{"compound": "delta′-Ti2N", "space_group": "I41/amd", "system": "+2% biaxial strain in the (001) plane", "method": "DFT (PBEsol)", "out-of-plane strain normal to (001) [%]": -1.188}
{"compound": "KLiTe", "space_group": "P4/nmm", "system": "-1.5% biaxial strain in the (001) plane", "method": "DFT (PBEsol)", "out-of-plane strain normal to (001) [%]": 1.403}
{"compound": "ordered Ba0.5Ca0.5TiO3", "space_group": "P4mm", "system": "biaxial ε_∥ = -1.5%, (001) plane", "method": "DFT (PBE)", "out-of-plane strain normal to (001) [%]": 4.911}
{"compound": "ZnCuCl4", "space_group": "P-4m2", "system": "biaxial ε_∥ = -1.5%, (001) plane", "method": "PBE+D3(BJ)", "out-of-plane strain normal to (001) [%]": 2.069}
{"compound": "Hg2ZnTe3", "space_group": "C2", "system": "-1% biaxial strain in the (001) plane", "method": "DFT (PBE)", "out-of-plane strain normal to (001) [%]": 0.690}
{"compound": "CuAu-ordered GaP0.5As0.5", "space_group": "P-4m2", "system": "biaxial ε_∥ = +1%, (001) plane", "method": "DFT (PBE)", "out-of-plane strain normal to (001) [%]": -0.835}
{"compound": "Fe2LaP2", "space_group": "I4/mmm", "system": "biaxial ε_∥ = -1.6%, (001) plane", "method": "DFT (PBE)", "out-of-plane strain normal to (001) [%]": 2.250}
{"compound": "ZnMg2O3", "space_group": "I4/mmm", "system": "biaxial ε_∥ = +0.75%, (001) plane", "method": "DFT (PBEsol)", "out-of-plane strain normal to (001) [%]": -0.576}
{"compound": "PrOCl (praseodymium oxychloride)", "space_group": "P4/nmm", "system": "biaxial ε_∥ = +3%, (001) plane", "method": "DFT (LDA)", "out-of-plane strain normal to (001) [%]": -3.180}
{"compound": "CdF2 (cadmium fluoride)", "space_group": "P42/mnm", "system": "biaxial ε_∥ = +2.4%, (001) plane", "method": "DFT (PBEsol)", "out-of-plane strain normal to (001) [%]": -2.277}
{"compound": "kesterite Cu2ZnSnSe4", "space_group": "I-4", "system": "+2% biaxial strain in the (001) plane", "method": "DFT (PBE)", "out-of-plane strain normal to (001) [%]": -2.420}
{"compound": "tetragonal zirconia", "system": "biaxial ε_∥ = +1.5%, (001) plane", "method": "DFT (PBE)", "out-of-plane strain normal to (001) [%]": -0.566}
{"compound": "CaMnAsBi", "space_group": "I4/mmm", "system": "biaxial ε_∥ = +3%, (001) plane", "method": "DFT (PBE)", "out-of-plane strain normal to (001) [%]": -2.092}
{"compound": "Ga2CuAgSe4", "space_group": "I-4", "system": "biaxial ε_∥ = +2%, (001) plane", "method": "DFT (PBEsol)", "out-of-plane strain normal to (001) [%]": -2.726}
{"compound": "FeSrO2", "space_group": "P4/mmm", "system": "biaxial ε_∥ = +2.4%, (001) plane", "method": "DFT (PBEsol)", "out-of-plane strain normal to (001) [%]": -1.891}
{"compound": "Ti4H5", "space_group": "P-42m", "system": "biaxial ε_∥ = -3%, (001) plane", "method": "DFT (PBE)", "out-of-plane strain normal to (001) [%]": 3.449}